Mg2MnI6, neutral Mg vacancy in a sheet, 36-atom cell
functional: optPBE-vdW
work function: 5.90 eV

trigonal La2SnI2 in P-3m1, sheet, thickness of 3 layers
functional: r2SCAN+D3(BJ)
ionization energy: 4.62 eV

hexagonal MoN2 in P-6m2, N-site Se, 1 of 36 replaced
functional: LDA
remark: doubtful: it includes the strain energy of another functional's geometry
substitution energy: 5.73 eV

monoclinic Au2Ga5 (001) in C2/c, 9.8 Å thick layer
functional: PBEsol+D3(BJ)
work function: 4.33 eV

tetragonal Ag6InAl in P4/mmm, Ag-site Pt (next to 8 Ag, 2 Al and 2 In), 1 of 24 replaced
functional: r2SCAN+SOC
remark: doubtful: it includes the strain energy of another functional's geometry
substitution energy: -0.85 eV

monoclinic AuO in C2/c
functional: vdW-DF2
density of states within about 0.4 eV of the Fermi level: 0.232 states/eV per atom

tetragonal Nb14VPt in P4/mmm
functional: v2-sregTM
density of states within about 0.4 eV of the Fermi level: 1.096 states/eV per atom

CuGeO3 in P21/c, (010) surface, 13.5 Å film
functional: r2SCAN
remark: doubtful: two programs disagree under PBEsol
surface energy: 1.32 J/m2